Calculated properties

C$_{28}$H$_{14}$O$_{6}$ (No. 14), pressure: 2 GPa by LDA => directional harmonic mean hole mass ⟨1/m$_{h}$*⟩⁻¹ 2.091 m0
YInAl2N4 (C2/m) by mBJ (remark: doubtful) => directional harmonic mean hole mass ⟨1/m$_{h}$*⟩⁻¹ 1.054 m0
MgBi$_{2}$O$_{4}$ (No. 12), pressure: 3 GPa by r²SCAN => directional harmonic mean hole mass ⟨1/m$_{h}$*⟩⁻¹ 0.891 m0
YLuAl2O6 (#164) by LDA => directional harmonic mean hole mass ⟨1/m$_{h}$*⟩⁻¹ 1.202 m0
C4H9N (P21/c) by rev-vdW-DF2 => directional harmonic mean hole mass ⟨1/m$_{h}$*⟩⁻¹ 3.282 m0
Ga$_{5}$ScN$_{6}$ (No. 25) by GGA-PBEsol => directional harmonic mean hole mass ⟨1/m$_{h}$*⟩⁻¹ 0.486 m0, shear modulus (VRH average) 82.23 GPa, Hill-averaged Young's modulus 213.7 GPa, Poisson's ratio (Voigt–Reuss–Hill average) 0.299, longitudinal wave speed c$_{L}$ in a polycrystal 7.169 km s⁻¹
Sr$_{2}$CuGaO$_{3}$S (No. 129), sheared by +3.6% between the [001] and [110] axes by r²SCAN => directional harmonic mean hole mass ⟨1/m$_{h}$*⟩⁻¹ 1.071 m0, E$_{strain}$ 3.474 meV per atom, shear stress component 2.144 GPa
Cs$_{2}$LiNF$_{6}$ (No. 225), pressure: 9 GPa by r²SCAN (remark: doubtful) => directional harmonic mean hole mass ⟨1/m$_{h}$*⟩⁻¹ 4.371 m0
C$_{5}$H$_{7}$N$_{11}$O$_{6}$ (No. 2), pressure: 1 GPa by r2SCAN+D4 (remark: doubtful) => directional harmonic mean hole mass ⟨1/m$_{h}$*⟩⁻¹ 8.099 m0
C$_{24}$H$_{20}$ClNO$_{2}$Se$_{2}$ (No. 2) by rVV10 (remark: doubtful) => directional harmonic mean hole mass ⟨1/m$_{h}$*⟩⁻¹ 5.565 m0
Ga$_{4}$Al$_{4}$TeSe$_{7}$ (No. 156), (0001) plane strained biaxially by -1.5% by rev-vdW-DF2 => directional harmonic mean hole mass ⟨1/m$_{h}$*⟩⁻¹ 0.268 m0, E$_{strain}$ 4.125 meV per atom, avg. in-plane stress (+ = tension) -1.685 GPa
Rb2AgCuTe2 (#187) by mBEEF => directional harmonic mean hole mass ⟨1/m$_{h}$*⟩⁻¹ 0.178 m0
gamma-magnesium orthogermanate, pressure: 10 GPa by GGA-PBEsol => directional harmonic mean hole mass ⟨1/m$_{h}$*⟩⁻¹ 0.903 m0
CaHfN$_{2}$ (No. 59) by HLE17 => directional harmonic mean hole mass ⟨1/m$_{h}$*⟩⁻¹ 0.722 m0
Ge$_{6}$SnSe$_{8}$ (No. 148) by rev-vdW-DF2 (remark: doubtful) => directional harmonic mean hole mass ⟨1/m$_{h}$*⟩⁻¹ 1.359 m0
LuTaSe$_{4}$ (No. 13), sheared by +3.6% between the [001] and [010] axes by r²SCAN => directional harmonic mean hole mass ⟨1/m$_{h}$*⟩⁻¹ 0.355 m0, E$_{strain}$ 2.471 meV per atom, shear stress component 0.897 GPa
2H-InAgO$_{2}$ (No. 194) by PBEsol+D3(BJ) (remark: doubtful: the gap is so narrow that the bands may be inverted) => directional harmonic mean hole mass ⟨1/m$_{h}$*⟩⁻¹ 1.172 m0
GeSi$_{5}$ (No. 164), -2% [0001] uniaxial strain by GLLB-SC => directional harmonic mean hole mass ⟨1/m$_{h}$*⟩⁻¹ 0.210 m0
W4SeTe7 (Pm) by r2SCAN+rVV10 (remark: doubtful) => directional harmonic mean hole mass ⟨1/m$_{h}$*⟩⁻¹ 1.250 m0
MgCd$_{2}$Te$_{3}$ (No. 9), under uniaxial strain of +1% in the [010] direction, other dimensions fixed by EV93 => directional harmonic mean hole mass ⟨1/m$_{h}$*⟩⁻¹ 0.351 m0
MgSc2SiO6 (R-3) by TASK (remark: doubtful) => directional harmonic mean hole mass ⟨1/m$_{h}$*⟩⁻¹ 1.226 m0
Mg$_{3}$ZnHg$_{2}$S$_{4}$Se$_{2}$ (No. 1) by AM05 => directional harmonic mean hole mass ⟨1/m$_{h}$*⟩⁻¹ 0.456 m0
magnesium orthosilicate (No. 164), (0001) plane strained biaxially by -2.4% by PBEsol+D3(BJ) => directional harmonic mean hole mass ⟨1/m$_{h}$*⟩⁻¹ 3.572 m0
C16H22O8 (P-1), at 2 GPa by GAM => directional harmonic mean hole mass ⟨1/m$_{h}$*⟩⁻¹ 2.283 m0
SnZrO$_{3}$ (No. 38), (010) plane strained biaxially by +1% by LMBJ => directional harmonic mean hole mass ⟨1/m$_{h}$*⟩⁻¹ 0.711 m0
CsK$_{2}$InBr$_{4}$ (No. 139) by LDA => directional harmonic mean hole mass ⟨1/m$_{h}$*⟩⁻¹ 0.510 m0
LiTiNO (No. 59) by r2SCAN-L => directional harmonic mean hole mass ⟨1/m$_{h}$*⟩⁻¹ 0.388 m0
alpha-quartz germanium dioxide, +0.75% [1-100] uniaxial strain by GGA-PBEsol (remark: doubtful) => directional harmonic mean hole mass ⟨1/m$_{h}$*⟩⁻¹ 5.725 m0
KYHfTiO$_{6}$ (No. 216), at the lattice parameters of KLaHfTiO$_{6}$ by LDA (remark: doubtful) => directional harmonic mean hole mass ⟨1/m$_{h}$*⟩⁻¹ 1.177 m0
Be$_{3}$Zn$_{3}$Se$_{4}$Te$_{2}$ (No. 156) by r²SCAN => directional harmonic mean hole mass ⟨1/m$_{h}$*⟩⁻¹ 0.331 m0
MgAlInS$_{2}$Te$_{2}$ (No. 5), at the lattice parameters of CdAlInS$_{2}$Te$_{2}$ by r²SCAN (remark: doubtful) => directional harmonic mean hole mass ⟨1/m$_{h}$*⟩⁻¹ 0.647 m0
tetragonal scheelite bismuth vanadate (No. 88), -1% [001] uniaxial strain by r²SCAN => directional harmonic mean hole mass ⟨1/m$_{h}$*⟩⁻¹ 1.144 m0, E$_{strain}$ 0.508 meV per atom, tension-positive uniaxial stress -1.282 GPa